Calculated properties

Q: What does PET-OMat-S (machine-learned potential) give for orthorhombic Zr₁₂Mn₂CuAu in Cmmm?
A: The B_0 is 100 GPa.

Task: estimate the GGA-PBEsol result for tetragonal Sc₃Pd₂Cu in P4/mmm.
Answer: B_0 114 GPa